First-principles data

According to DFT-PBEsol, tetragonal In₂PdHf (space group P4/mmm) has a product of resistivity and electron mean free path, averaged over directions of 14.94 10⁻¹⁶ Ω m², a resistivity–mean free path product in the basal plane of 15.11 10⁻¹⁶ Ω m², a (ρλ)_c of 14.61 10⁻¹⁶ Ω m², a VRH Poisson's ratio of 0.327, a polycrystalline longitudinal sound velocity of 4.056 km/s and a v_t (polycrystal) of 2.058 km/s.
According to DFT-PBEsol, Sr2CaAl (space group P4/mmm) has a product of resistivity and electron mean free path, averaged over directions of 23.28 10⁻¹⁶ Ω m², a resistivity–mean free path product in the basal plane of 22.98 10⁻¹⁶ Ω m², a (ρλ)_c of 23.88 10⁻¹⁶ Ω m², a VRH Poisson's ratio of 0.222, a polycrystalline longitudinal sound velocity of 3.843 km/s and a v_t (polycrystal) of 2.297 km/s.
At the DFT-PBEsol level, tetragonal GaNiHf (space group I4mm) shows a product of resistivity and electron mean free path, averaged over directions of 8.843 10⁻¹⁶ Ω m², a resistivity–mean free path product in the basal plane of 7.798 10⁻¹⁶ Ω m², a (ρλ)_c of 12.08 10⁻¹⁶ Ω m², a VRH Poisson's ratio of 0.334, a polycrystalline longitudinal sound velocity of 4.437 km/s and a v_t (polycrystal) of 2.216 km/s.
At the DFT-PBEsol level, Y3Zn (space group P4/mmm) shows a product of resistivity and electron mean free path, averaged over directions of 16.93 10⁻¹⁶ Ω m², a resistivity–mean free path product in the basal plane of 14.59 10⁻¹⁶ Ω m², a (ρλ)_c of 24.95 10⁻¹⁶ Ω m², a VRH Poisson's ratio of 0.243, a polycrystalline longitudinal sound velocity of 4.149 km/s and a v_t (polycrystal) of 2.419 km/s.
At the DFT-PBEsol level, tetragonal AuIr₂Ti (space group P4/mmm) shows a product of resistivity and electron mean free path, averaged over directions of 10.56 10⁻¹⁶ Ω m², a resistivity–mean free path product in the basal plane of 9.766 10⁻¹⁶ Ω m², a (ρλ)_c of 12.62 10⁻¹⁶ Ω m², a VRH Poisson's ratio of 0.283, a polycrystalline longitudinal sound velocity of 5.100 km/s and a v_t (polycrystal) of 2.804 km/s.
According to DFT-PBEsol, tetragonal GaZn₂Ti (space group P4/mmm) has a product of resistivity and electron mean free path, averaged over directions of 14.47 10⁻¹⁶ Ω m², a resistivity–mean free path product in the basal plane of 13.29 10⁻¹⁶ Ω m², a (ρλ)_c of 17.61 10⁻¹⁶ Ω m², a VRH Poisson's ratio of 0.235, a polycrystalline longitudinal sound velocity of 5.559 km/s and a v_t (polycrystal) of 3.273 km/s.
At the DFT-PBEsol level, rhombohedral InAu₂Sr (space group R3̄m) shows a product of resistivity and electron mean free path, averaged over directions of 11.73 10⁻¹⁶ Ω m², a resistivity–mean free path product in the basal plane of 9.632 10⁻¹⁶ Ω m², a (ρλ)_c of 20.77 10⁻¹⁶ Ω m², a VRH Poisson's ratio of 0.306, a polycrystalline longitudinal sound velocity of 2.862 km/s and a v_t (polycrystal) of 1.514 km/s.
At the DFT-PBEsol level, ZrAuGa2 (space group P4/mmm) shows a product of resistivity and electron mean free path, averaged over directions of 14.63 10⁻¹⁶ Ω m², a resistivity–mean free path product in the basal plane of 16.95 10⁻¹⁶ Ω m², a (ρλ)_c of 11.48 10⁻¹⁶ Ω m², a VRH Poisson's ratio of 0.313, a polycrystalline longitudinal sound velocity of 4.429 km/s and a v_t (polycrystal) of 2.312 km/s.
According to DFT-PBEsol, tetragonal CuAgHf₂ (space group P4mm) has a product of resistivity and electron mean free path, averaged over directions of 12.26 10⁻¹⁶ Ω m², a resistivity–mean free path product in the basal plane of 11.05 10⁻¹⁶ Ω m², a (ρλ)_c of 15.67 10⁻¹⁶ Ω m², a VRH Poisson's ratio of 0.309, a polycrystalline longitudinal sound velocity of 4.146 km/s and a v_t (polycrystal) of 2.179 km/s.
According to DFT-PBEsol, tetragonal Cu₂Mo (space group I4/mmm) has a product of resistivity and electron mean free path, averaged over directions of 6.616 10⁻¹⁶ Ω m², a resistivity–mean free path product in the basal plane of 5.453 10⁻¹⁶ Ω m², a (ρλ)_c of 11.54 10⁻¹⁶ Ω m², a VRH Poisson's ratio of 0.342, a polycrystalline longitudinal sound velocity of 5.562 km/s and a v_t (polycrystal) of 2.728 km/s.
According to DFT-PBEsol, tetragonal Al₃Zn (space group I4/mmm) has a product of resistivity and electron mean free path, averaged over directions of 5.442 10⁻¹⁶ Ω m², a resistivity–mean free path product in the basal plane of 5.362 10⁻¹⁶ Ω m², a (ρλ)_c of 5.609 10⁻¹⁶ Ω m², a VRH Poisson's ratio of 0.349, a polycrystalline longitudinal sound velocity of 5.581 km/s and a v_t (polycrystal) of 2.688 km/s.
According to DFT-PBEsol, rhombohedral ScYAsTe (space group R3m) has a product of resistivity and electron mean free path, averaged over directions of 22.36 10⁻¹⁶ Ω m², a resistivity–mean free path product in the basal plane of 16.75 10⁻¹⁶ Ω m², a (ρλ)_c of 67.82 10⁻¹⁶ Ω m², a VRH Poisson's ratio of 0.237, a polycrystalline longitudinal sound velocity of 4.958 km/s and a v_t (polycrystal) of 2.909 km/s.
At the DFT-PBEsol level, tetragonal NbTaGe (space group I4mm) shows a product of resistivity and electron mean free path, averaged over directions of 12.65 10⁻¹⁶ Ω m², a resistivity–mean free path product in the basal plane of 15.65 10⁻¹⁶ Ω m², a (ρλ)_c of 9.148 10⁻¹⁶ Ω m², a VRH Poisson's ratio of 0.291, a polycrystalline longitudinal sound velocity of 5.246 km/s and a v_t (polycrystal) of 2.849 km/s.
According to DFT-PBEsol, Zr2PdIn (space group P4/mmm) has a product of resistivity and electron mean free path, averaged over directions of 12.46 10⁻¹⁶ Ω m², a resistivity–mean free path product in the basal plane of 11.91 10⁻¹⁶ Ω m², a (ρλ)_c of 13.74 10⁻¹⁶ Ω m², a VRH Poisson's ratio of 0.328, a polycrystalline longitudinal sound velocity of 4.604 km/s and a v_t (polycrystal) of 2.330 km/s.
According to DFT-PBEsol, BaCaZn (space group I4mm) has a product of resistivity and electron mean free path, averaged over directions of 16.43 10⁻¹⁶ Ω m², a resistivity–mean free path product in the basal plane of 15.35 10⁻¹⁶ Ω m², a (ρλ)_c of 19.12 10⁻¹⁶ Ω m², a VRH Poisson's ratio of 0.223, a polycrystalline longitudinal sound velocity of 3.137 km/s and a v_t (polycrystal) of 1.874 km/s.
At the DFT-r2SCAN level, cubic MgCoRuTa (space group F4̄3m) (cell parameters taken from TaRuCoZn) (remark: doubtful) shows a product of resistivity and electron mean free path, averaged over directions of 75.53 10⁻¹⁶ Ω m².
At the DFT-PBEsol level, tetragonal Rh₂TiY (space group P4/mmm) shows a product of resistivity and electron mean free path, averaged over directions of 11.10 10⁻¹⁶ Ω m², a resistivity–mean free path product in the basal plane of 12.37 10⁻¹⁶ Ω m², a (ρλ)_c of 9.210 10⁻¹⁶ Ω m², a VRH Poisson's ratio of 0.359, a polycrystalline longitudinal sound velocity of 5.048 km/s and a v_t (polycrystal) of 2.367 km/s.
According to DFT-PBEsol, tetragonal AuScY (space group I4mm) has a product of resistivity and electron mean free path, averaged over directions of 12.04 10⁻¹⁶ Ω m², a resistivity–mean free path product in the basal plane of 11.44 10⁻¹⁶ Ω m², a (ρλ)_c of 13.46 10⁻¹⁶ Ω m², a VRH Poisson's ratio of 0.336, a polycrystalline longitudinal sound velocity of 3.544 km/s and a v_t (polycrystal) of 1.763 km/s.
At the DFT-PBEsol level, rhombohedral W₂CGe (space group R3m) shows a product of resistivity and electron mean free path, averaged over directions of 8.869 10⁻¹⁶ Ω m², a resistivity–mean free path product in the basal plane of 7.998 10⁻¹⁶ Ω m², a (ρλ)_c of 11.34 10⁻¹⁶ Ω m², a VRH Poisson's ratio of 0.365, a polycrystalline longitudinal sound velocity of 4.886 km/s and a v_t (polycrystal) of 2.251 km/s.
According to DFT-PBEsol, tetragonal AuPd₂Zr (space group I4/mmm) has a product of resistivity and electron mean free path, averaged over directions of 15.51 10⁻¹⁶ Ω m², a resistivity–mean free path product in the basal plane of 15.23 10⁻¹⁶ Ω m², a (ρλ)_c of 16.10 10⁻¹⁶ Ω m², a VRH Poisson's ratio of 0.321, a polycrystalline longitudinal sound velocity of 4.781 km/s and a v_t (polycrystal) of 2.454 km/s.
According to DFT-PBEsol, rhombohedral Ti₂SiN (space group R3m) has a product of resistivity and electron mean free path, averaged over directions of 13.52 10⁻¹⁶ Ω m², a resistivity–mean free path product in the basal plane of 9.731 10⁻¹⁶ Ω m², a (ρλ)_c of 61.18 10⁻¹⁶ Ω m², a VRH Poisson's ratio of 0.237, a polycrystalline longitudinal sound velocity of 8.702 km/s and a v_t (polycrystal) of 5.110 km/s.
At the DFT-PBEsol level, tetragonal CuAgZnPd (space group P4mm) shows a product of resistivity and electron mean free path, averaged over directions of 9.109 10⁻¹⁶ Ω m², a resistivity–mean free path product in the basal plane of 8.870 10⁻¹⁶ Ω m², a (ρλ)_c of 9.626 10⁻¹⁶ Ω m² and a VRH Poisson's ratio of 0.394.
According to DFT-PBEsol, Ba2CuZn (space group R3m) has a product of resistivity and electron mean free path, averaged over directions of 17.97 10⁻¹⁶ Ω m², a resistivity–mean free path product in the basal plane of 15.36 10⁻¹⁶ Ω m², a (ρλ)_c of 27.23 10⁻¹⁶ Ω m², a VRH Poisson's ratio of 0.320, a polycrystalline longitudinal sound velocity of 2.250 km/s and a v_t (polycrystal) of 1.159 km/s.
At the DFT-PBEsol level, tetragonal W₃V (space group P4/mmm) shows a product of resistivity and electron mean free path, averaged over directions of 9.579 10⁻¹⁶ Ω m², a resistivity–mean free path product in the basal plane of 9.724 10⁻¹⁶ Ω m², a (ρλ)_c of 9.302 10⁻¹⁶ Ω m², a VRH Poisson's ratio of 0.301, a polycrystalline longitudinal sound velocity of 5.345 km/s and a v_t (polycrystal) of 2.851 km/s.
According to BEEF-vdW, tetragonal ordered IrGa₀.₅Al₀.₅ (space group P4/mmm) has a product of resistivity and electron mean free path, averaged over directions of 18.98 10⁻¹⁶ Ω m², a resistivity–mean free path product in the basal plane of 19.29 10⁻¹⁶ Ω m², a (ρλ)_c of 18.40 10⁻¹⁶ Ω m², a VRH Poisson's ratio of 0.380, a polycrystalline longitudinal sound velocity of 4.528 km/s and a v_t (polycrystal) of 1.992 km/s.
According to DFT-PBEsol, tetragonal ZrHf₂Mg (space group P4mm) has a product of resistivity and electron mean free path, averaged over directions of 12.26 10⁻¹⁶ Ω m², a resistivity–mean free path product in the basal plane of 10.98 10⁻¹⁶ Ω m², a (ρλ)_c of 15.96 10⁻¹⁶ Ω m², a VRH Poisson's ratio of 0.281, a polycrystalline longitudinal sound velocity of 3.871 km/s and a v_t (polycrystal) of 2.135 km/s.
At the DFT-PBEsol level, rhombohedral Au₂RhBa (space group R3̄m) shows a product of resistivity and electron mean free path, averaged over directions of 15.31 10⁻¹⁶ Ω m², a resistivity–mean free path product in the basal plane of 11.22 10⁻¹⁶ Ω m², a (ρλ)_c of 56.71 10⁻¹⁶ Ω m² and a VRH Poisson's ratio of 0.321.
At the DFT-PBEsol level, rhombohedral InV₂N (space group R3̄m) shows a product of resistivity and electron mean free path, averaged over directions of 8.095 10⁻¹⁶ Ω m², a resistivity–mean free path product in the basal plane of 8.105 10⁻¹⁶ Ω m², a (ρλ)_c of 8.075 10⁻¹⁶ Ω m², a VRH Poisson's ratio of 0.322, a polycrystalline longitudinal sound velocity of 5.919 km/s and a v_t (polycrystal) of 3.032 km/s.
At the DFT-PBEsol level, rhombohedral CdPd₂La (space group R3̄m) shows a product of resistivity and electron mean free path, averaged over directions of 13.37 10⁻¹⁶ Ω m², a resistivity–mean free path product in the basal plane of 10.90 10⁻¹⁶ Ω m², a (ρλ)_c of 24.44 10⁻¹⁶ Ω m², a VRH Poisson's ratio of 0.343, a polycrystalline longitudinal sound velocity of 3.615 km/s and a v_t (polycrystal) of 1.768 km/s.
At the DFT-PBEsol level, tetragonal SnPd₂Ca (space group P4/mmm) shows a product of resistivity and electron mean free path, averaged over directions of 12.73 10⁻¹⁶ Ω m², a resistivity–mean free path product in the basal plane of 16.78 10⁻¹⁶ Ω m², a (ρλ)_c of 8.591 10⁻¹⁶ Ω m², a VRH Poisson's ratio of 0.372, a polycrystalline longitudinal sound velocity of 4.039 km/s and a v_t (polycrystal) of 1.824 km/s.
According to DFT-PBEsol, tetragonal GaNi₂Ta (space group P4/mmm) has a product of resistivity and electron mean free path, averaged over directions of 7.128 10⁻¹⁶ Ω m², a resistivity–mean free path product in the basal plane of 6.018 10⁻¹⁶ Ω m², a (ρλ)_c of 11.30 10⁻¹⁶ Ω m², a VRH Poisson's ratio of 0.343, a polycrystalline longitudinal sound velocity of 5.021 km/s and a v_t (polycrystal) of 2.457 km/s.
According to DFT-PBEsol, rhombohedral ZrCaP₂ (space group R3̄m) has a product of resistivity and electron mean free path, averaged over directions of 42.17 10⁻¹⁶ Ω m², a resistivity–mean free path product in the basal plane of 38.19 10⁻¹⁶ Ω m², a (ρλ)_c of 53.30 10⁻¹⁶ Ω m², a VRH Poisson's ratio of 0.236, a polycrystalline longitudinal sound velocity of 6.416 km/s and a v_t (polycrystal) of 3.772 km/s.